Computed values

Within r2SCAN meta-GGA, a neutral missing Mo atom (VMo) in manganese molybdate (MnMoO4) in No. 13 (24-atom supercell, referenced to the pure elements) (remark: not the ground state) is found to have an energy of formation of 4.20 eV. Within DFT (PBEsol), a neutral missing As atom (VAs) (next to 2 Al and 2 In) in AlAs3GaIn in No. 44 (30-atom supercell, referenced to the pure elements) is found to have an energy of formation of 2.88 eV. A neutral missing Ga atom (VGa) (site 2 of 2) in AlGa2InO6 in No. 8 (30-atom supercell, referenced to the pure elements) was studied in r2SCAN meta-GGA (remark: doubtful: it includes the strain energy of another functional's geometry), where its energy of formation equals 9.42 eV. A neutral missing C atom (VC) in CGe7 in No. 156 (in the carbon-rich limit, using a cell of 32 atoms) was studied in DFT (PBEsol) (remark: doubtful), where its energy of formation equals -2.19 eV. Within DFT (PBE), a neutral missing O atom (VO) (site 3 of 8) in ordered Mg0.125Zn0.875O in No. 6 (32-atom supercell, referenced to the pure elements) is found to have an energy of formation of 3.74 eV. Within DFT (PBEsol), a neutral missing As atom (VAs) in ordered InP0.5As0.5 in No. 115 (32-atom supercell, referenced to the pure elements) (remark: doubtful) is found to have an energy of formation of 2.24 eV. A neutral Te vacancy (site 3 of 4) in kochkarite (PbBi4Te7) in P-3m1 (36-atom cell, from the pure elements) was studied in PBE+D3(BJ), where its energy of formation equals 1.86 eV. Within PET-OMat-S (machine-learned potential), a neutral missing Te atom (VTe) (site 4 of 5) in HgMg2Te5Zn2 in No. 8 (30-atom supercell, referenced to the pure elements) is found to have an energy of formation of 2.80 eV. A neutral Ge vacancy (site 3 of 4) in SiGe in P1 (32-atom cell, Ge-rich) was studied in DFT (PBE) (remark: doubtful: it includes the strain energy of another functional's geometry), where its energy of formation equals 2.52 eV. Within optB88-vdW, a neutral Na vacancy (next to 1 As, 4 Na, 4 P and 4 Re) in Na2Re2AsP in P4mm (under +3% of biaxial strain in the (001) plane, 24-atom cell, from the pure elements) (remark: doubtful: it includes the strain energy of another functional's geometry) is found to have an energy of formation of 1.09 eV. A neutral O vacancy (site 2 of 4) in Hf2SnSiO8 in Cmm2 (24-atom cell, from the pure elements) was studied in MACE-MPA-0 (machine-learned potential), where its energy of formation equals 4.87 eV. A neutral missing Se atom (VSe) in SeSr3Te2 in No. 187 (24-atom supercell, referenced to the pure elements) was studied in DFT (PBEsol), where its energy of formation equals 4.57 eV. A neutral Ga vacancy (site 3 of 4) in InGa4AlP6 in P1 (24-atom cell, from the pure elements) was studied in DFT (PBEsol) (remark: doubtful), where its energy of formation equals 4.22 eV. A neutral As vacancy (6-fold site) in As2S3 in C2/m (30-atom cell, As-rich) was studied in MACE-MPA-0+D3(BJ) (machine-learned potential), where its energy of formation equals 0.97 eV. Within PBE+D3(BJ), a neutral W-on-Mo antisite defect (WMo) in ordered Mo0.5W0.5S2 in No. 187 (24-atom supercell, referenced to the pure elements) is found to have an energy of formation of 0.16 eV. Within rev-vdW-DF2, a neutral missing Mo atom (VMo) in Al10MoNb in No. 148 (48-atom supercell, referenced to the pure elements) (remark: doubtful: it includes the strain energy of another functional's geometry) is found to have an energy of formation of 2.77 eV.